1. reaction Ni(CH2CHCH2)(Cp)* → Ni(Cp)* + CH2CHCH2* on Ni/Si-terminated NiSi(111) precovered with 4.3 I per nm², 1.16 nm² cell: rev-vdW-DF2 (remark: this method missed its lab check on clean surfaces' barriers; the layer rearranges into a higher form than its reference, and a lower one may exist; the clean surface was searched harder than the layer; it binds differently on the clean surface) ΔE_TS relative to the clean surface (gas-phase reference for both) 1.72 eV
2. the reaction CH3CH2OH* → CH3CH2O* + H* on Ru(0001) precovered with 3.1 Me-amd per nm², 1.59 nm² cell, Me-amd: N,N'-dimethylacetamidinate: rev-vdW-DF2 (remark: this method missed its lab check on clean surfaces' barriers; it binds differently on the clean surface; the clean surface's cell may differ in width) ΔE_TS relative to the clean surface (gas-phase reference for both) 0.39 eV
3. N2H4* → 2 NH2* reaction on the (211) facet of Rh carrying 1.7 EtCp ligands per nm², 1.78 nm² cell: RPBE//rev-vdW-DF2 (remark: the clean surface's cell may differ in width) ΔE_TS relative to the clean surface (gas-phase reference for both) 0.27 eV
4. CH3OH* dissociating into CH2OH* and H* on Mo (110) precovered with 1.1 methylbenzene per square nanometre, 1.75 nm² cell: rev-vdW-DF2 (remark: this method missed its lab check on clean surfaces' barriers; the clean surface's cell may differ in width) ΔE_TS relative to the clean surface (gas-phase reference for both) 0.08 eV
5. reaction Co(acac)3* → Co(CH3C(O)CHC(CH2)O)(acac)2* + H* on Co/Si-terminated CoSi(100) precovered with 10.2 H per nm², 1.56 nm² cell, acac: acetylacetonate: r²SCAN+rVV10//rev-vdW-DF2 (remark: the same calculation in rev-vdW-DF2 missed its lab check on clean surfaces' barriers; the slab's lower magnetic state isn't used; it binds differently on the clean surface) ΔE_TS relative to the clean surface (gas-phase reference for both) 1.98 eV
6. reaction Ir(hfac)(CO)2* → Ir(CO)2* + hfac* on Ir(211) precovered with 2.2 B per nm², 1.82 nm² cell, hfac: hexafluoroacetylacetonate: RPBE//rev-vdW-DF2 (remark: DFT didn't follow the whole path; it binds differently on the clean surface) ΔE_TS relative to the clean surface (gas-phase reference for both) 1.21 eV
7. dissociation of adsorbed SiH2I2 into SiHI2* and H* on Si-terminated CoSi2(111) bearing 3.6 CO per nm², 1.12 nm² cell: RPBE//rev-vdW-DF2 (remark: the clean surface's value is doubtful) ΔE_TS relative to the clean surface (gas-phase reference for both) 0.56 eV
8. reaction Al(CH3)3* → Al(CH3)2* + CH3* on Al/Ni-terminated NiAl(110) precovered with 3.0 (EtCp) per nm², 1.64 nm² cell: optB88-vdW//rev-vdW-DF2 (remark: the same calculation in rev-vdW-DF2 missed its lab check on clean surfaces' barriers; the saddle has no imaginary mode on a rigid slab; the layer rearranges into a higher form than its reference, and a lower one may exist; it binds differently on the clean surface; the clean surface's cell may differ in width; the top lies below the separated reactants or products) ΔE_TS relative to the clean surface (gas-phase reference for both) 0.49 eV
9. elementary step SiH3Cl* → SiH2Cl* + H* on tetragonal MoSi2(112) (Si termination) with (CH3)3CN pre-adsorbed at 2.4 per nm², 1.65 nm² cell: optB88-vdW//rev-vdW-DF2 (remark: the same calculation in rev-vdW-DF2 missed its lab check on clean surfaces' barriers; the clean surface's cell may differ in width; it binds differently on the clean surface) ΔE_TS relative to the clean surface (gas-phase reference for both) 0.18 eV
10. decomposition of surface-bound SiH3Cl to surface-bound SiH2Cl and H on Si-terminated PtSi(011) (b < a < c) bearing an Cl precoverage of 6.3 per nm², 1.58 nm² cell: RPBE//rev-vdW-DF2 (remark: the clean surface was searched harder than the layer; it binds differently on the clean surface) ΔE_TS relative to the clean surface (gas-phase reference for both) 1.04 eV
11. dissociation of adsorbed AlH(CH3)2 into adsorbed Al(CH3)2 and H on the Br-covered, Al-terminated Al3Ta(110) surface (7.2 Br nm⁻²), 1.4 nm² cell: r²SCAN+rVV10//rev-vdW-DF2 (remark: the same calculation in rev-vdW-DF2 missed its lab check on clean surfaces' barriers; the layer has a lower arrangement that the search missed; the barrier may be too high, as the path starts above the reactants' lowest state; the saddle has no imaginary mode on a rigid slab; the surface itself rearranges; counts from the reactant's rearranged layer; the top may be too high, as its layer is in a higher form than the reactant's; may include a further rebuilding of the surface; it binds differently on the clean surface) ΔE_TS relative to the clean surface (gas-phase reference for both) 1.22 eV
12. Ti(CH3)Cl3* → Ti(CH2)Cl3* + H* on Si-terminated C54-TiSi2(111) (8.8 preadsorbed Si/nm²), 1.36 nm² cell: r²SCAN+rVV10//rev-vdW-DF2 (remark: the same calculation in rev-vdW-DF2 missed its lab check on clean surfaces' barriers; the clean surface was searched harder than the layer; only an estimate, as no saddle converged) ΔE_TS relative to the clean surface (gas-phase reference for both) 0.63 eV
13. surface reaction ScBr3(ads) → ScBr2(ads) + Br(ads) on Al/Sc-terminated Al3Sc(111) initially covered with C2H5 at 5.2 per nm², 1.16 nm² cell: RPBE//rev-vdW-DF2 (remark: the layer rearranges into a higher form than its reference, and a lower one may exist; getting through the layer probably has a higher barrier; it binds differently on the clean surface) ΔE_TS relative to the clean surface (gas-phase reference for both) 2.75 eV
14. elementary step SiCl4* → SiCl3* + Cl* on tetragonal WSi2(112) (Si termination) with CH3 pre-adsorbed at 4.8 per nm², 1.24 nm² cell: optB88-vdW//rev-vdW-DF2 (remark: the same calculation in rev-vdW-DF2 missed its lab check on clean surfaces' barriers; only an estimate, as no saddle converged; the clean surface's value is doubtful; it binds differently on the clean surface) ΔE_TS relative to the clean surface (gas-phase reference for both) 1.28 eV